YScCu(110) surface [I4mm], 14.1 Å film by HSE06 -> work function 2.99 eV
TiSnS3Se, neutral Se vacancy (next to 2 Sn and 1 Ti) in a sheet, 36-atom cell, from the pure elements by PET-OMat-S (machine-learned potential) -> formation energy 0.86 eV
Ni2In2Bi [P3m1] by AM05 -> density of states within about 0.4 eV of the Fermi level 0.509 states/eV per atom
Mg5HfAu6 [P-1], neutral Mg vacancy (site 3 of 3), 24-atom cell, from the pure elements by r2SCAN -> formation energy 1.78 eV
TiCo3, (0001) surface slab, about 8 Å thick by BEEF-vdW (remark: doubtful) -> magnetic moment 0.72 μB/atom
Hf4C2SbAs [P-6m2] by PET-MAD-S 1.6 (machine-learned potential) -> shear modulus (Hill average) 99.86 GPa, Young's modulus (Hill average) 245.4 GPa, elastic constant C11 247.6 GPa, elastic constant C12 70.60 GPa, elastic constant C13 110.5 GPa, elastic constant C33 292.8 GPa
Zr2TiSn [P4/mmm], Zr-site Ta, 1 in 16 by PBEsol -> substitution energy 0.53 eV
rock salt potassium bromide(001) surface, 16.4 Å film by r2SCAN -> share of 589 nm light that the free film absorbs 0.000 %, share of 193 nm light that the free film absorbs 4.184 %
Ba2VO4 [I4/mmm], (001) surface, 19.9 Å film by HSE06 (remark: doubtful: this k-mesh is coarse for a metal) -> electron affinity 0.66 eV
Ni2Zn2Ge [P-3m1], (10-10) surface, 13.6 Å film by BEEF-vdW -> density of states within about 0.2 eV of the Fermi level 0.452 states/eV per atom
Ba2TiSnO6 [Fm-3m], O-site Se, 1 in 24 by r2SCAN (remark: doubtful) -> mean distance from the doped site to its 2 nearest neighbours 2.398 Å, change in volume per atom 5.736 %
TiGa2, (001) surface slab, about 12 Å thick, with Ge for the outermost Ga by r2SCAN -> density of states within about 0.2 eV of the Fermi level 0.474 states/eV per atom
Ti3MoAl2 [P-3m1] by r²SCAN+rVV10 -> calculated band gap 0.00 eV
Ni8Sn2Sb(001) surface [Immm], 5.5 Å film by PBEsol -> work function 4.63 eV
Ti2V2GaS8 [Imm2] by HSE06 (remark: doubtful: the run may have ended in a false, metastable or unconverged electronic or spin state) -> largest spin moment on one atom 0.425 μB
Y3NiSn5 [P-62m] by r2SCAN -> density of states within about 0.2 eV of the Fermi level 0.555 states/eV per atom